DFT results

r2SCAN run on Au-Cu-Sn compound Au3Cu2Sn (R32, No. 155) finished: ρλ along the c-axis = 10.87 10⁻¹⁶ Ω m²
r2SCAN run on Y-Ag-Ga compound Y4AgGa (P4/mmm, No. 123) finished: ρλ along the c-axis = 30.84 10⁻¹⁶ Ω m²